DFT results

Compound  Symmetry  Case  Theory  Remark  Result
H-elimination step cyclo[C(CCH)CHCH(O)CHCHCH]* → cyclo[C(CC)CHCH(O)CHCHCH]* + H* on an Mo(111) slab  -  -  RPBE//rev-vdW-DF2  -  activation barrier from the adsorbed reactant 0.41 eV
Al(NMe2)3 adsorbed on β-Si3N4(0001) with 6.0 NH2 and 6.0 NH per nm²  -  intact molecule, surface coverage 0.67 nm^-2  r2SCAN+rVV10  -  shortest bond from adsorbate Al to surface N 2.00 Å; shortest hydrogen bond (N-H···N, from the surface's H to the acceptor) 2.24 Å; largest change in Al-N bond length on adsorption 0.070 Å; largest change in C-N bond length on adsorption -0.016 Å; largest change in C-H bond length on adsorption 0.013 Å
LuSi  Cmcm  random distribution of lutetium vacancies, concentration 12% on the lutetium sublattice, 6.2 per 100 sites overall  DFT-PBEsol  -  typical distance from Lu to the nearest Lu 3.41 Å; typical distance from Lu to the nearest Si 2.83 Å; typical distance from Si to the nearest Si 2.42 Å
amorphous InGaZnO4 quenched at 270 K/ps  -  In atom (with a share of the trapped electrons; neighbours O at 2.11, 2.14 and 2.37 Å; nearest metal In at 3.08 Å; 1.81 Å from the defect) at an O vacancy (charge 0; the missing O was bonded to 2 In and 1 Ga; nearest metals In at 1.7 Å, In at 1.8 Å, Ga at 2.4 Å, Ga at 3.5 Å and In at 3.7 Å)  r2SCAN ΔSCF  not checked against measurements; a learned potential made the glass; includes a lasting rearrangement of the glass  core-level In 3d binding-energy shift (relative to its element's mean in the defect-free film) -0.11 eV
Ga2O3 in the amorphous state  -  O atom (of a hydroxyl; neighbours Ga at 1.85 Å (which has 4 O), Ga at 1.94 Å (5 O); H at 1.008 Å; 1.01 Å from the defect) at interstitial H (charge +1; as a hydroxyl; nearest metals Ga at 2.2 Å, Ga at 2.3 Å, Ga at 2.6 Å, Ga at 2.9 Å and Ga at 2.9 Å), broadened by 1 eV, energy scale aligned to the experimental peak of ZnO  r2SCAN with half a core hole  not checked against measurements; a learned potential made the glass; includes a lasting rearrangement of the glass  peak cross-section of the O K-edge absorption (1st of 2 peaks) 0.86 Mb; peak cross-section of the O K-edge absorption (2nd of 2 peaks) 1.63 Mb
the aqueous cleavage of the Al-O bond of Al(OH)2(H2O)-OAl(OH)2(H2O) (a cluster model of Al2O3) by OH⁻  -  3 further explicit waters, etchant at 1 mol/L, hydrolysis  PBE0-D3(BJ)/SMD//B3LYP-D4  this method missed its lab check; includes the metal's uptake of water; the metal may hold too few waters; forms with a further bridge, which can be much lower, were left out  Gibbs energy of the reactant complex relative to the separated reactants (25 °C) -60.1 kJ/mol; Gibbs energy of the transition state relative to the separated reactants (Al-O breaks, 25 °C) -29.2 kJ/mol; Gibbs energy of the product complex relative to the separated reactants (25 °C) -49.0 kJ/mol
α-cristobalite SiO2(101) with 4.9 F per nm²  -  etch step (*O)3SiF + CH3F(g) → (*O)2SiF2 + *OCH3 (CH3F breaking the Si-O back bond), 1.63 nm² cell  r2SCAN+rVV10  -  length of the new Si-F bond in the product 1.57 Å; length of the new O-C bond in the product 1.45 Å
H2S adsorbed on chlorinated rutile TiO2(110), with 2.6 terminal Cl and 2.6 bridging Cl per nm²  -  coverage 0.87 per nm², intact  r2SCAN+rVV10 in VASP  not checked against measurements; depends on the slab's thickness  adsorption energy (negative if bound) -0.93 eV